DFT results

Crystal & Symmetry & System & Theory & Remark & Substitution energy [eV] \\
\hline
Ga$_4$As$_3$Sb & #121 & point defect Si$_{\mathrm{Ga}}$, site fraction 1/20 & HSE06 & doubtful: it includes the strain energy of another functional's geometry & 1.79 \\
In$_5$Al$_2$Sb$_7$ & #8 & point defect Sn$_{\mathrm{In}}$ (site 1 of 5), site fraction 1/15 & PET-OMat-S (machine-learned potential) & - & 0.44 \\
ScTaFe$_4$ & #216 & point defect Hf$_{\mathrm{Ta}}$, site fraction 1/4 & PET-OMat-S (machine-learned potential) & - & -0.45 \\
TiCoPtAl & #119 & point defect Nb$_{\mathrm{Ti}}$, site fraction 1/8 & r2SCAN & doubtful: it includes the strain energy of another functional's geometry & 1.25 \\
Y$_2$ScAlO$_6$ & #14 & point defect Lu$_{\mathrm{Y}}$, site fraction 1/8 & AM05 & doubtful: it includes the strain energy of another functional's geometry & 0.28 \\
Ti$_2$Ge & #139 & point defect Sn$_{\mathrm{Ge}}$, site fraction 1/10 & PBEsol & - & 1.10 \\
Cu$_3$AsS$_4$ & #121 & point defect Pb$_{\mathrm{As}}$, site fraction 1/4 & PBEsol & - & -0.03 \\
In$_8$SeS$_7$ & #6 & point defect O$_{\mathrm{S}}$ (site 4 of 7), site fraction 1/14 & HSE06 & - & -0.94 \\
Ca2Pd3AuGa4 & C222 & Zn substituting for Ga (site 2 of 3), 1 in 12 & PBEsol & - & 0.36 \\
Cd$_6$HgSeTe$_6$ & #160 & point defect Br$_{\mathrm{Te}}$ (site 4 of 6), site fraction 1/18 & MS-PBEl & doubtful: it includes the strain energy of another functional's geometry & 0.31 \\
MoSeTe & Imm2 & As substituting for Se (site 2 of 2), 1 in 8 & PET-OMat-S (machine-learned potential) & doubtful: it includes the strain energy of another functional's geometry & 1.12 \\
ZrMo$_2$B$_4$ & #12 & point defect Ta$_{\mathrm{Mo}}$, site fraction 1/10 & PET-OMat-S (machine-learned potential) & - & -0.81 \\